Calculated properties

Compound	Space group	Method	Result
LiSrLa3MnO8	Amm2	r2SCAN+U	n(La 5d) per atom summed over filled states 1.2; mean energy of the filled lanthanum 5d states measured from the valence band edge -2.30 eV; n(La 4f) per atom summed over filled states 0.2; mean energy of the filled lanthanum 4f states measured from the valence band edge -1.47 eV; n(Mn 3d) per atom summed over filled states 4.8; mean energy of the filled manganese 3d states measured from the valence band edge -3.73 eV
KNa2Ag3P2	R-3m	r²SCAN	n(K 3p) per atom summed over filled states 6.0; mean energy of the filled potassium 3p states measured from the valence band edge -14.71 eV; n(Ag 4d) per atom summed over filled states 9.8; mean energy of the filled silver 4d states measured from the valence band edge -4.68 eV; n(P 3p) per atom summed over filled states 4.4; mean energy of the filled phosphorus 3p states measured from the valence band edge -1.98 eV
Mg14ZnBi	Amm2	r²SCAN	n(Zn 3d) per atom summed over filled states 10; DOS-weighted average of E − EF over occupied Zn 3d states -7.38 eV; n(Bi 6s) per atom summed over filled states 2.0; DOS-weighted average of E − EF over occupied Bi 6s states -11.50 eV; n(Bi 6p) per atom summed over filled states 4.6; DOS-weighted average of E − EF over occupied Bi 6p states -3.39 eV
Sc2RhIrIn4	Amm2	r²SCAN	n(Sc 3d) per atom summed over filled states 1.7; DOS-weighted average of E − EF over occupied Sc 3d states -2.17 eV; n(Rh 4d) per atom summed over filled states 8.5; DOS-weighted average of E − EF over occupied Rh 4d states -2.50 eV; n(Ir 5d) per atom summed over filled states 8.2; DOS-weighted average of E − EF over occupied Ir 5d states -2.62 eV
YCoIn4	Pmma	r²SCAN	n(In 5p) per atom summed over filled states 2.2; DOS-weighted average of E − EF over occupied In 5p states -3.71 eV
Co2Mn3Sn(PO4)6	P1	r2SCAN+U	n(Sn 5p) per atom summed over filled states 0.9; mean energy of the filled tin 5p states measured from the valence band edge -7.05 eV; n(P 3p) per atom summed over filled states 1.0; mean energy of the filled phosphorus 3p states measured from the valence band edge -6.30 eV; n(O 2p) per atom summed over filled states 5.1; mean energy of the filled oxygen 2p states measured from the valence band edge -4.11 eV
Na2ThGeSe4	P2/m	r2SCAN+rVV10	n(Th 6d) per atom summed over filled states 2.3; n(Th 5f) per atom summed over filled states 0.6; mean energy of the filled thorium 5f states measured from the valence band edge -1.60 eV; n(Ge 4s) per atom summed over filled states 1.9; mean energy of the filled germanium 4s states measured from the valence band edge -6.29 eV; n(Ge 4p) per atom summed over filled states 1.8
LaFeGa2	Cmmm	r²SCAN	n(La 5d) per atom summed over filled states 2.1; DOS-weighted average of E − EF over occupied La 5d states -2.03 eV; n(La 4f) per atom summed over filled states 0.1; DOS-weighted average of E − EF over occupied La 4f states -1.43 eV; n(Fe 3d) per atom summed over filled states 6.6; DOS-weighted average of E − EF over occupied Fe 3d states -2.97 eV
Ni7As2Te	I4/mmm	r²SCAN	n(Ni 3d) per atom summed over filled states 8.9; DOS-weighted average of E − EF over occupied Ni 3d states -2.05 eV; n(As 4s) per atom summed over filled states 1.6; DOS-weighted average of E − EF over occupied As 4s states -12.96 eV; n(As 4p) per atom summed over filled states 3.9; DOS-weighted average of E − EF over occupied As 4p states -5.37 eV
C4H5AgN2	P21/c	r2SCAN+rVV10	n(H 1s) per atom summed over filled states 0.6; mean energy of the filled hydrogen 1s states measured from the valence band edge -5.75 eV
CaNi4P3	P4/mmm	r²SCAN	n(Ni 3d) per atom summed over filled states 8.9; DOS-weighted average of E − EF over occupied Ni 3d states -2.37 eV; n(P 3p) per atom summed over filled states 4.0; DOS-weighted average of E − EF over occupied P 3p states -5.08 eV
C6H9N7O3	P-1	r2SCAN+rVV10	n(N 2p) per atom summed over filled states 3.3; mean energy of the filled nitrogen 2p states measured from the valence band edge -4.59 eV
Yb3Ag2Al7	R-3m	r²SCAN	n(Yb 5d) per atom summed over filled states 2.0; DOS-weighted average of E − EF over occupied Yb 5d states -2.83 eV; n(Yb 4f) per atom summed over filled states 13.7; DOS-weighted average of E − EF over occupied Yb 4f states -0.34 eV; n(Ag 4d) per atom summed over filled states 9.7; DOS-weighted average of E − EF over occupied Ag 4d states -5.85 eV
MoNi14Pt	Amm2	r²SCAN	n(Mo 4d) per atom summed over filled states 5.4; DOS-weighted average of E − EF over occupied Mo 4d states -3.55 eV; n(Ni 3d) per atom summed over filled states 8.8; DOS-weighted average of E − EF over occupied Ni 3d states -2.22 eV; n(Pt 5d) per atom summed over filled states 8.9; DOS-weighted average of E − EF over occupied Pt 5d states -4.73 eV
C8H14CuN4O8	P21/c	r2SCAN+rVV10	n(N 2p) per atom summed over filled states 3.4; mean energy of the filled nitrogen 2p states measured from the valence band edge -5.73 eV; n(H 1s) per atom summed over filled states 0.5; mean energy of the filled hydrogen 1s states measured from the valence band edge -7.31 eV
Au4In2SnBi	Fmmm	r²SCAN	n(Sn 5s) per atom summed over filled states 1.7; DOS-weighted average of E − EF over occupied Sn 5s states -7.11 eV; n(Sn 5p) per atom summed over filled states 2.5; DOS-weighted average of E − EF over occupied Sn 5p states -3.46 eV; n(Bi 6s) per atom summed over filled states 1.9; DOS-weighted average of E − EF over occupied Bi 6s states -10.97 eV
LaPt4Si	Cmcm	r²SCAN	n(Si 3p) per atom summed over filled states 2.7; DOS-weighted average of E − EF over occupied Si 3p states -5.42 eV
AgPuF6	P-31c	r2SCAN+U	n(F 2p) per atom summed over filled states 5.4; mean energy of the filled fluorine 2p states measured from the valence band edge -3.91 eV
C15H13BrN2	P-1	r2SCAN+rVV10	n(Br 4p) per atom summed over filled states 5.0; mean energy of the filled bromine 4p states measured from the valence band edge -2.54 eV
La4NbN5	I4	r²SCAN	n(La 5d) per atom summed over filled states 1.6; DOS-weighted average of E − EF over occupied La 5d states -2.99 eV; n(La 4f) per atom summed over filled states 0.2; DOS-weighted average of E − EF over occupied La 4f states -2.72 eV; n(Nb 4d) per atom summed over filled states 3.0; DOS-weighted average of E − EF over occupied Nb 4d states -4.29 eV
Sr3Pt2P3	Cmcm	r²SCAN	n(Pt 5d) per atom summed over filled states 9.2; DOS-weighted average of E − EF over occupied Pt 5d states -3.40 eV; n(P 3p) per atom summed over filled states 4.2; DOS-weighted average of E − EF over occupied P 3p states -3.27 eV
YbVO3	P-1	r2SCAN+U	n(Yb 5d) per atom summed over filled states 1.0; DOS-weighted average of E − EF over occupied Yb 5d states -5.22 eV; n(Yb 4f) per atom summed over filled states 13.3; DOS-weighted average of E − EF over occupied Yb 4f states -1.41 eV; n(V 3d) per atom summed over filled states 3.1; DOS-weighted average of E − EF over occupied V 3d states -3.40 eV
Y4Ag2AuAl	R-3m	r²SCAN	n(Al 3p) per atom summed over filled states 2.6; DOS-weighted average of E − EF over occupied Al 3p states -1.83 eV
C12H13N3O4	Cc	r2SCAN+rVV10	n(N 2p) per atom summed over filled states 2.9; mean energy of the filled nitrogen 2p states measured from the valence band edge -6.72 eV